DFT results

(100)-oriented orthorhombic Fe$_2$SeTe surface in No. 59, 7.8 Å film by PBEsol => surface energy 0.64 J/m2
(100)-oriented C54 titanium digermanide surface, 11.2 Å film by LDA (remark: doubtful: it includes the strain energy of another functional's geometry) => surface energy 1.87 J/m2
(10$\bar{1}$0)-oriented trigonal In$_2$BiTe$_3$ surface in No. 164, 7.7 Å film by PBEsol => surface energy 0.38 J/m2
(010)-oriented monoclinic HfMoAs$_4$ surface in No. 8, 5.0 Å film by PET-MAD-S 1.6 (machine-learned potential) => surface energy 1.58 J/m2
(001)-oriented tetragonal LiAg surface in No. 141, 7.5 Å film by PBEsol+D3 (remark: doubtful: it includes the strain energy of another functional's geometry) => surface energy 1.08 J/m2
(11$\bar{2}$0)-oriented rhombohedral MgZn$_3$S$_3$Se surface in No. 160, 3.9 Å film by LDA (remark: doubtful: it includes the strain energy of another functional's geometry) => surface energy 0.49 J/m2
(001)-oriented body-centered tetragonal indium surface, 18.3 Å film by PBE => surface energy 0.40 J/m2 [measured: In (I4/mmm): mean surface energy 0.63 J/m² (generally measured just below the melting point)]
tetragonal Bi$_2$O$_2$Te (bismuth oxytelluride) in No. 139, (101) face, 7.7 Å film by MACE-MPA-0 (machine-learned potential) => surface energy 0.39 J/m2
(11$\bar{2}$0)-oriented rhombohedral MgPbSeTe surface in No. 160, 4.3 Å film by PET-MAD-S 1.6 (machine-learned potential) => surface energy 0.20 J/m2
(100)-oriented matlockite-type SrFBr surface in No. 129, 10.5 Å film by revPBE (remark: doubtful: it includes the strain energy of another functional's geometry) => surface energy 0.27 J/m2
full-Heusler Co2ZrGa in Fm-3m, (110) surface, 4.2 Å film by CHGNet 0.3.0 (machine-learned potential) => surface energy 1.12 J/m2
(110)-oriented orthorhombic Al$_3$PN$_2$ surface in No. 36, 15.1 Å film by PBE+D3(BJ) (remark: doubtful: it includes the strain energy of another functional's geometry) => surface energy 1.62 J/m2
(010)-oriented brookite titanium dioxide surface, 9.3 Å film by PBEsol (remark: doubtful: it includes the strain energy of another functional's geometry) => surface energy 0.93 J/m2 [measured: TiO2 (brookite, Pbca): mean surface energy 1 J/m² (calorimetry)]
(11$\bar{2}$0)-oriented hexagonal RhAl$_3$ surface in No. 187, 5.8 Å film by MACE-MPA-0 (machine-learned potential) => surface energy 1.30 J/m2
(110)-oriented chalcopyrite InGaP$_2$ surface in No. 122, 8.0 Å film by PBE (remark: doubtful: it includes the strain energy of another functional's geometry) => surface energy 0.64 J/m2
(0001)-oriented rhombohedral Zr$_2$Ta$_3$ surface in No. 166, 9.8 Å film by EAM (force field) => surface energy 1.86 J/m2